formula & functional & remark & result \\
\hline
GaN/a-Y0.9Be0.1O1.45 interface & r²SCAN & a learned potential made the glass & insulator density 4.859 g/cm³; insulator's optical permittivity 3.717 \\
GaN(10-10) with a PdGa overlayer & r²SCAN with HSE06 band edges & this method failed its lab check & electron barrier 1.32 eV; hole barrier 1.83 eV \\
La(111)–fluorite-type BaF2(111) interface & r²SCAN+rVV10 & - & spacing 2.68 Å \\
MoSi2N4 on WTeSe & r²SCAN+rVV10 with HSE06 band edges & - & electron barrier from the lower sheet into the upper 0.294 eV \\
bilayer with PtS2 on top of MoO3 & HSE06 with r²SCAN's spin-orbit shift & unreliable, as it has next to no gap & computed lower sheet's gap 3.037 eV; computed upper sheet's gap 2.621 eV \\
Pu2C3-type Y2C3(100) deposited on orthorhombic CaZrO3(010) & r²SCAN+rVV10 & - & shortest distance across 2.23 Å; interface dipole 0.44 eV \\
tetragonal W5Si3(110) deposited on cubic CsBr(110) & r²SCAN+rVV10 & - & shortest distance across 2.83 Å; interface dipole 2.39 eV \\
hexagonal La(0001) deposited on α-Li3N(10-10) & r²SCAN+rVV10 & this method failed a lab check: work of separation & work of separation 0.68 J/m² \\
zircon-type YVO4(100) deposited on α-GaGeTe(0001) & r²SCAN+rVV10 & - & work of separation 0.29 J/m²; shortest distance across 3.21 Å; interface dipole 0.03 eV \\
Fm-3m HfC(100) on F-43m ZnTe(110) & r²SCAN+rVV10 & this method failed a lab check: work of separation & work of separation 0.61 J/m² \\
Fd-3m Ge(110) on Pnma ScAlO3(100) & r²SCAN+rVV10 with HSE06 band edges & - & valence offset (film less substrate) 4.27 eV; conduction offset (film less substrate) -1.59 eV \\
junction between Si0.8125Ge0.15625Sn0.03125 and Si, coherently strained to (001)-oriented Si & HSE06+SOC & - & electron barrier from the first layer into the second -0.033 eV; hole barrier from the first layer into the second 0.297 eV; computed first layer's gap 0.858 eV; computed second layer's gap 1.123 eV \\
bilayer with ZrSeS on top of PtTe2 & r²SCAN+rVV10 with HSE06 band edges & unreliable, as it has next to no gap & electron barrier from the lower sheet into the upper -0.662 eV \\
Rh(111)–TiSi2(010) (C49 type) interface & r²SCAN+rVV10 & this method failed its lab check & work of separation 4.77 J/m²; work of adhesion (at most twice the metal's surface energy) 4.77 J/m²; contact angle 38 degrees \\
Rh(001) on Li3PO4(010) (lithiophosphate structure) & r²SCAN+rVV10 & - & spacing 2.31 Å \\
PtTe/ML InSe contact & r²SCAN+rVV10 & - & unrelaxed work of separation 0.338 J/m²; spacing 3.117 Å; work function of the contact 4.775 eV; change of vacuum level on adding the sheet -0.020 eV \\